DFT results

Crystal & Case & Theory & Remark & Result \\
\hline
gaseous InCl3(NH3) & name: amminetrichloroindium & ωB97X-D3(BJ) & - & Hirshfeld charge q(In) 0.55 e; Hirshfeld charge q(Cl) per atom -0.28 e; Hirshfeld partial charge of the ammonia ligand 0.30 e \\
gaseous InMe2(NiPr2) & name: (diisopropylamido)dimethylindium & ωB97X-D3(BJ) & - & Hirshfeld charge q(In) 0.58 e; q_Hirshfeld per Me ligand -0.18 e; Hirshfeld charge on the diisopropylamido ligand -0.21 e \\
gaseous InCl3(thf)⁻ & doublet, in loosely held pieces, anion of: trichloro(tetrahydrofuran)indium & ωB97X-D3(BJ) & - & Hirshfeld charge q(In) 0.27 e; minimum Hirshfeld atomic charge q(Cl) -0.41 e; most positive Hirshfeld charge on a single Cl atom -0.36 e; Hirshfeld atomic spin population of indium 0.68; minimum Cl atomic spin population (Hirshfeld) 0.10; maximum Hirshfeld Nα − Nβ on one Cl atom 0.11 \\
gaseous In(NH2) & name: amidoindium & ωB97X-D3(BJ) & - & Hirshfeld charge q(In) 0.30 e; Hirshfeld charge on the NH2 ligand -0.30 e \\
gaseous InMe2(CF3)⁻ & doublet, anion of: dimethyl(trifluoromethyl)indium & ωB97X-D3(BJ) & - & Hirshfeld charge q(In) 0.13 e; q_Hirshfeld per Me ligand -0.33 e; net charge on the trifluoromethyl ligand from Hirshfeld population analysis -0.48 e; Hirshfeld atomic spin population of indium 0.74; Hirshfeld spin population on each methyl ligand 0.1; Hirshfeld spin density on the CF3 group 0.07 \\
gaseous In(SiH3)2⁺ & singlet, cation of: bis(silyl)indium & ωB97X-D3(BJ) & - & Hirshfeld charge q(In) 0.68 e; Hirshfeld charge on each silyl ligand 0.16 e \\
gaseous InMe(tBu) & name: (tert-butyl)(methyl)indium & ωB97X-D3(BJ) & - & Hirshfeld charge q(In) 0.34 e; total Hirshfeld charge of the methyl group -0.20 e; t-butyl Hirshfeld charge -0.14 e; Hirshfeld atomic spin population of indium 0.66; Hirshfeld spin population of the methyl group 0.12; Hirshfeld spin population on the tert-butyl ligand 0.22 \\
gaseous InCl(OtBu)⁺ & singlet, cation of: (tert-butoxo)chloroindium & ωB97X-D3(BJ) & the ion is at best metastable & Hirshfeld charge q(In) 0.97 e; Hirshfeld charge q(Cl) -0.05 e; Hirshfeld charge on the tert-butoxide ligand 0.08 e \\
gaseous InOF⁺ & doublet, cation of: fluorooxoindium & ωB97X-D3(BJ) & - & Hirshfeld charge q(In) 1.31 e; Hirshfeld charge q(O) -0.10 e; Hirshfeld charge q(F) -0.21 e; Hirshfeld atomic spin population of indium 0.02; Hirshfeld atomic spin population of oxygen 0.99; Hirshfeld atomic spin population of fluorine -0.01 \\
gaseous InH2(OH)⁺ & doublet, cation of: dihydrido(hydroxo)indium & ωB97X-D3(BJ) & - & Hirshfeld charge q(In) 0.85 e; Hirshfeld atomic charge of each terminal H bound to the In centre -0.04 e; hydroxo ligand Hirshfeld charge q(OH) 0.23 e; Hirshfeld atomic spin population of indium 0.01; Hirshfeld atomic spin population of each lone hydrogen atom on the central indium 0.01; spin population (Hirshfeld) of the hydroxido ligand 0.97 \\
gaseous InMe2(StBu) & name: (tert-butanethiolato)dimethylindium & ωB97X-D3(BJ) & - & Hirshfeld charge q(In) 0.54 e; q_Hirshfeld per Me ligand -0.17 e; Hirshfeld charge on the tert-butanethiolato ligand -0.20 e \\
gaseous In(OH2) & name: aquaindium & ωB97X-D3(BJ) & - & Hirshfeld charge q(In) -0.12 e; Hirshfeld charge on the aqua ligand 0.12 e; Hirshfeld atomic spin population of indium 0.97; Hirshfeld spin population on the aqua ligand 0.03 \\
gaseous InH(NMe2) & name: (dimethylamido)hydridoindium & ωB97X-D3(BJ) & - & Hirshfeld charge q(In) 0.37 e; Hirshfeld atomic charge of the terminal H on the In centre -0.13 e; q_Hirshfeld(NMe2) -0.24 e; Hirshfeld atomic spin population of indium 0.75; Hirshfeld spin population of the monatomic H ligand on the central In 0.16; Hirshfeld spin population on the dimethylamido ligand 0.10 \\
gaseous InCl2(OMe)⁺ & doublet, cation of: dichloro(methoxo)indium & ωB97X-D3(BJ) & - & Hirshfeld charge q(In) 0.86 e; minimum Hirshfeld atomic charge q(Cl) -0.10 e; most positive Hirshfeld charge on a single Cl atom -0.08 e; Hirshfeld charge of the OMe group 0.31 e; Hirshfeld atomic spin population of indium 0.02; Hirshfeld spin density on each chlorine atom 0.00 \\
gaseous InMe(NCO) & name: (isocyanato)(methyl)indium & ωB97X-D3(BJ) & - & Hirshfeld charge q(In) 0.53 e; total Hirshfeld charge of the methyl group -0.11 e; Hirshfeld charge on the isocyanato ligand -0.42 e; Hirshfeld atomic spin population of indium 0.66; Hirshfeld spin population of the methyl group 0.26; Hirshfeld spin population on the isocyanato ligand 0.09 \\
gaseous In(hfac) & name: (hexafluoroacetylacetonato)indium & ωB97X-D3(BJ) & - & Hirshfeld charge q(In) 0.40 e; Hirshfeld charge on the hexafluoroacetylacetonato ligand -0.40 e \\
gaseous InClI2⁺ & doublet, cation of: chlorodiiodoindium & ωB97X-D3(BJ) & - & Hirshfeld charge q(In) 0.68 e; Hirshfeld charge q(Cl) -0.09 e; Hirshfeld charge q(I) per atom 0.21 e; Hirshfeld atomic spin population of indium 0.01; Hirshfeld atomic spin population of chlorine 0.00; Hirshfeld spin density on each iodine atom 0.49 \\
gaseous InMe2(SiCl3) & name: dimethyl(trichlorosilyl)indium & ωB97X-D3(BJ) & - & Hirshfeld charge q(In) 0.52 e; q_Hirshfeld per Me ligand -0.16 e; Hirshfeld charge on the trichlorosilyl ligand -0.20 e \\
gaseous InMe2(NH3)⁺ & singlet, cation of: amminedimethylindium & ωB97X-D3(BJ) & - & Hirshfeld charge q(In) 0.78 e; q_Hirshfeld per Me ligand -0.05 e; Hirshfeld partial charge of the ammonia ligand 0.32 e \\
gaseous InCl3(CO) & name: carbonyltrichloroindium & ωB97X-D3(BJ) & - & Hirshfeld charge q(In) 0.58 e; Hirshfeld charge q(Cl) per atom -0.25 e; sum of Hirshfeld atomic charges over the CO ligand 0.16 e \\
gaseous InH2Ph⁻ & doublet, anion of: dihydrido(phenyl)indium & ωB97X-D3(BJ) & - & Hirshfeld charge q(In) -0.07 e; Hirshfeld atomic charge of each terminal H bound to the In centre -0.23 e; Hirshfeld charge on the phenyl ligand -0.48 e; Hirshfeld atomic spin population of indium 0.79; Hirshfeld atomic spin population of each lone hydrogen atom on the central indium 0.05; Hirshfeld spin population on the phenyl ligand 0.11 \\
gaseous InF3(SMe2)⁻ & doublet, anion of: (dimethyl sulfide)trifluoroindium & ωB97X-D3(BJ) & - & Hirshfeld charge q(In) 0.32 e; minimum Hirshfeld atomic charge q(F) -0.45 e; most positive Hirshfeld charge on a single F atom -0.43 e; Hirshfeld charge on the dimethyl sulfide ligand 0.01 e; Hirshfeld atomic spin population of indium 0.74; minimum F atomic spin population (Hirshfeld) 0.07 \\
gaseous InMe2(OPh)⁻ & doublet, anion of: dimethyl(phenoxo)indium & ωB97X-D3(BJ) & - & Hirshfeld charge q(In) 0.24 e; q_Hirshfeld per Me ligand -0.32 e; Hirshfeld charge on the phenoxo ligand -0.61 e; Hirshfeld atomic spin population of indium 0.71; Hirshfeld spin population on each methyl ligand 0.11; Hirshfeld spin population on the phenoxo ligand 0.07 \\
gaseous InMe2(SiH3)⁻ & doublet, anion of: dimethyl(silyl)indium & ωB97X-D3(BJ) & - & Hirshfeld charge q(In) 0.07 e; q_Hirshfeld per Me ligand -0.34 e; q_Hirshfeld(SiH3) -0.39 e; Hirshfeld atomic spin population of indium 0.71; Hirshfeld spin population on each methyl ligand 0.08; sum of Hirshfeld atomic spin populations over the silyl ligand 0.14 \\